DFT results

SnAuCu (No. 139), (114) facet by DFT (r2SCAN) => work function 4.56 eV